DFT-r2SCAN predicts that orthorhombic HfZr₂PtAu₂Al₃ (space group Amm2, orthorhombic) ((001)-plane biaxial strain: -3%) has a longest Zr–X distance (X = first-shell neighbor) of 3.642 Å and a relative change in the (001) interplanar spacing of 3.045 %.

DFT-r2SCAN gives monoclinic Pb₃MoO₆ (space group C2/m, monoclinic) ((001)-plane biaxial strain: -3%) a harmonic mean of the directional hole effective masses of 0.584 m₀, a median optical transition energy of 4.667 eV, a strain energy per atom of 12.56 meV per atom and a direction-averaged in-plane stress σip (positive for tension) of -4.343 GPa.

DFT-r2SCAN predicts that Mg4SSe3 (space group Amm2) (+2.4% biaxial strain in the (001) plane) has an atomic volume of 25.5 Å3/atom.

DFT-PBEsol gives cubic Hf3N4 (space group I-43d) (-1.2% uniaxial strain along [111]) a harmonic mean of the directional hole effective masses of 0.604 m₀, a strain energy per atom of 1.769 meV per atom and a uniaxial stress (tension positive) of -4.540 GPa.

DFT-HSE06 gives tetragonal Sc₂Rh₄SnGe (space group P4/nmm, tetragonal) (remark: without LO-TO splitting) a highest Γ-point phonon frequency of 306 cm-1.

MGGAC predicts that cubic Ca₆AlGaO₂ (space group Fm3̄m, cubic) has an electronic DOS in a window of about ±0.2 eV centered on the Fermi energy of 0.642 states/eV per atom.

DFT-r2SCAN gives tetragonal MoCo₄Ga₃ (space group P4/mmm, tetragonal) an enthalpy of formation of -0.09 eV atom⁻¹.

DFT-HSE06 gives Cs3KAg2As2 (space group Pm) (on the lattice of Cs3KAg2P2) a bulk modulus B0 of 22 GPa.

MACE-MPA-0 (machine-learned potential) gives orthorhombic Zr₂TaNi₄Si₄ (space group Imm2, orthorhombic) a bulk modulus B0 of 177 GPa.

DFT (LDA) predicts that trigonal diphosphorus triselenide (space group P3̄m1, trigonal) has a lowest zone-centre optic mode frequency (negative when imaginary) of 90.67 cm-1.

DFT-PBEsol gives orthorhombic TaTiRu₂ (space group Pmma, orthorhombic) ((010)-plane biaxial strain: +1%) a calculated band gap of 0.00 eV.

PBE0 predicts that rhombohedral YRhH₆ (space group R3̄m, rhombohedral) (uniaxial [0001] strain of -3%, laterally clamped) has a calculated Eg (direct) of 3.734 eV.

DFT-r2SCAN predicts that MoWSi4 (space group P4/nmm) (+2% biaxial strain in the (001) plane) has a unit-cell parameter a of 3.273 Å, a c-axis lattice parameter of 15.52 Å, a ρ_calc of 7.829 g cm⁻³, a mean nearest-neighbor separation of 2.570 Å, a shortest Mo–X distance (X in the first shell) of 2.600 Å and a longest Mo–X distance (X = first-shell neighbor) of 2.644 Å.

DFT-PBEsol gives tetragonal Fe₂InSi (space group P4/mmm, tetragonal) (constrained to the Fe₂AlSi lattice) an elastic stiffness constant C12 of 273.6 GPa, an elastic stiffness constant C13 of 294.4 GPa, an elastic stiffness constant C33 of 542.3 GPa, an elastic stiffness constant C44 of 197.1 GPa, a largest on-site spin moment of 0.198 μB and a VRH Poisson's ratio of 0.312.

SG4 gives rhombohedral Sn₂Ge₅Te₇ (space group R3̄m, rhombohedral) (remark: doubtful: the gap is so narrow that the bands may be crossed or inverted) a calculated band gap of 0.14 eV.

PET-MAD-S 1.6 (machine-learned potential) gives Rb2LiCdF6 (space group Fm-3m) (-1% biaxial strain in the (001) plane) a strain energy per atom of 0.599 meV per atom and a direction-averaged in-plane stress σip (positive for tension) of -0.610 GPa.